Q: What does r²SCAN give for AlGa2As3 in P3m1 (+1.2% biaxial strain in the (0001) plane)?
A: The strain energy is 3.526 meV per atom and the average in-plane stress (σ_xx + σ_yy)/2 (tensile > 0) is 2.020 GPa.

Task: estimate the GGA-PBEsol result for ZnCdMg2O4 in I-42m (+2.4% biaxial strain in the (001) plane, other dimensions held).
Answer: strain energy 11.32 meV per atom and average in-plane stress (σ_xx + σ_yy)/2 (tensile > 0) 5.624 GPa

Q: What does r²SCAN give for SnInF5 in Immm (+0.75% biaxial strain in the (001) plane)?
A: The strain energy is 0.710 meV per atom and the average in-plane stress (σ_xx + σ_yy)/2 (tensile > 0) is 0.724 GPa.

Q: What does GGA-PBEsol give for AlZn3Mg2 in R-3m (-1.6% biaxial strain in the (0001) plane) (remark: doubtful)?
A: The strain energy is 3.006 meV per atom.

Q: What does GGA-PBEsol give for Zn2Mg3O5 in C2/m (-0.75% biaxial strain in the (010) plane)?
A: The strain energy is 1.188 meV per atom and the average in-plane stress (σ_xx + σ_yy)/2 (tensile > 0) is -2.700 GPa.

Task: estimate the GGA-PBEsol result for WZ AlAs (+1.2% uniaxial strain along [0001]).
Answer: strain energy 1.330 meV per atom and uniaxial stress (+ tensile, − compressive) 1.566 GPa

Task: estimate the HSE result for Mn2BaSb2 in I4/mmm (+3% uniaxial strain along [100], other dimensions held) (remark: not the ground state; doubtful).
Answer: strain energy 6.843 meV per atom and uniaxial stress (+ tensile, − compressive) 2.415 GPa

Q: What does PET-OMAD-S+D3(BJ) (machine-learned potential) give for NiAs-type MgSe in P63/mmc (+1.5% biaxial strain in the (0001) plane, other dimensions held)?
A: The strain energy is 4.325 meV per atom and the average in-plane stress (σ_xx + σ_yy)/2 (tensile > 0) is 2.301 GPa.

Q: What does GGA-PBEsol give for w-AlN (+1% uniaxial strain along [0001])?
A: The strain energy is 1.010 meV per atom and the uniaxial stress (+ tensile, − compressive) is 3.187 GPa.

Task: estimate the MACE-MPA-0 (machine-learned potential) result for Sn3Pb5O12 in P1 (+1% biaxial strain in the (001) plane, other dimensions held).
Answer: strain energy 1.681 meV per atom and average in-plane stress (σ_xx + σ_yy)/2 (tensile > 0) 1.689 GPa

Q: What does PBEsol+D3(BJ)+SOC give for NiAs-type BaO in P63/mmc (-2.4% uniaxial strain along [1-100])?
A: The strain energy is 2.637 meV per atom and the uniaxial stress (+ tensile, − compressive) is -1.778 GPa.

Task: estimate the GFN1-xTB (tight binding) result for SnSi7 in P3m1 (+3.6% biaxial strain in the (0001) plane, other dimensions held).
Answer: strain energy 28.19 meV per atom and average in-plane stress (σ_xx + σ_yy)/2 (tensile > 0) 4.855 GPa

Q: What does r²SCAN give for 2H-AlCuO2 (-1.2% biaxial strain in the (11-20) plane)?
A: The strain energy is 4.606 meV per atom and the average in-plane stress (σ_xx + σ_yy)/2 (tensile > 0) is -6.336 GPa.

Q: What does PET-MAD-S 1.6 (machine-learned potential) give for HgYCsF6 in P312 (+2% uniaxial strain along [0001])?
A: The strain energy is 0.447 meV per atom and the uniaxial stress (+ tensile, − compressive) is 0.318 GPa.

Task: estimate the r²SCAN result for Zn4CdSeTe4 in R3m (-2.4% biaxial strain in the (10-10) plane).
Answer: strain energy 9.506 meV per atom and average in-plane stress (σ_xx + σ_yy)/2 (tensile > 0) -2.254 GPa

Q: What does GGA-PBEsol give for Ruddlesden–Popper Ti2Sr3O7 (-0.8% biaxial strain in the (001) plane)?
A: The strain energy is 1.632 meV per atom and the average in-plane stress (σ_xx + σ_yy)/2 (tensile > 0) is -2.614 GPa.

Task: estimate the SevenNet-l3i5 (machine-learned potential) result for Ni2FeMn3 in P4/mmm (+3% biaxial strain in the (110) plane, other dimensions held) (remark: doubtful: it relaxed to a cell whose proportions differ from the given one's by over 8%).
Answer: strain energy 33.08 meV per atom and average in-plane stress (σ_xx + σ_yy)/2 (tensile > 0) 12.37 GPa

Task: estimate the GFN1-xTB (tight binding) result for B2NP in P-4m2 (-2% uniaxial strain along [001]).
Answer: strain energy 4.326 meV per atom and uniaxial stress (+ tensile, − compressive) -7.747 GPa

Q: What does SOGGA11 give for SnCaTe2 in P4/mmm (-1.5% biaxial strain in the (001) plane)?
A: The strain energy is 6.820 meV per atom and the average in-plane stress (σ_xx + σ_yy)/2 (tensile > 0) is -2.191 GPa.

Q: What does SevenNet-l3i5 (machine-learned potential) give for InPO4 in Cmmm (+1.8% shear strain between [010] and [100])?
A: The strain energy is 0.463 meV per atom and the σ_shear is 0.806 GPa.

Q: What does GFN1-xTB (tight binding) give for Ge2Si in I41/amd (+2% biaxial strain in the (110) plane)?
A: The strain energy is 6.222 meV per atom and the average in-plane stress (σ_xx + σ_yy)/2 (tensile > 0) is 2.060 GPa.

Task: estimate the MACE-MPA-0 (machine-learned potential) result for IrRhZnGa in F-43m (+1.5% biaxial strain in the (110) plane).
Answer: strain energy 6.005 meV per atom and average in-plane stress (σ_xx + σ_yy)/2 (tensile > 0) 4.420 GPa

Task: estimate the GFN1-xTB (tight binding) result for wurtzite GaN in P63mc (-1.2% uniaxial strain along [1-100]).
Answer: strain energy 0.855 meV per atom and uniaxial stress (+ tensile, − compressive) -1.766 GPa

Task: estimate the r²SCAN result for Al2In4AsSb5 in P3m1 (+1% biaxial strain in the (0001) plane).
Answer: strain energy 2.032 meV per atom and average in-plane stress (σ_xx + σ_yy)/2 (tensile > 0) 0.997 GPa

Q: What does PET-MAD-S 1.6 (machine-learned potential) give for ZnAl2O4 spinel in Fd-3m (-3% biaxial strain in the (110) plane)?
A: The strain energy is 22.08 meV per atom and the average in-plane stress (σ_xx + σ_yy)/2 (tensile > 0) is -12.84 GPa.

Task: estimate the DFT-LDA result for AgCNS in Pnnm (+1.5% biaxial strain in the (001) plane).
Answer: strain energy 1.026 meV per atom and average in-plane stress (σ_xx + σ_yy)/2 (tensile > 0) 0.590 GPa

Q: What does SG4 give for AlP in P42/mnm (+3% biaxial strain in the (100) plane, other dimensions held)?
A: The strain energy is 21.52 meV per atom and the average in-plane stress (σ_xx + σ_yy)/2 (tensile > 0) is 5.205 GPa.

Task: estimate the PET-OMAD-S (machine-learned potential) result for alpha-PbO2-type GeO2 in Pbcn (+3.6% shear strain between [001] and [010]).
Answer: strain energy 4.621 meV per atom and σ_shear 4.462 GPa

Q: What does MACE-MPA-0 (machine-learned potential) give for Zn3CaSeTe3 in R3m (-1.6% biaxial strain in the (0001) plane)?
A: The strain energy is 3.800 meV per atom and the average in-plane stress (σ_xx + σ_yy)/2 (tensile > 0) is -1.238 GPa.

Q: What does HSE give for Cu3Ni3Sn2 in Fmmm (+1.5% biaxial strain in the (100) plane) (remark: doubtful)?
A: The strain energy is 0.120 meV per atom.

Q: What does MACE-MPA-0 (machine-learned potential) give for RuCaO4 in I41/a (+0.5% biaxial strain in the (001) plane)?
A: The strain energy is 0.254 meV per atom and the average in-plane stress (σ_xx + σ_yy)/2 (tensile > 0) is 0.591 GPa.

Task: estimate the PBEsol+D3 result for LaGeN2F in Cmcm (-2.4% uniaxial strain along [100], other dimensions held).
Answer: strain energy 3.600 meV per atom and uniaxial stress (+ tensile, − compressive) -3.284 GPa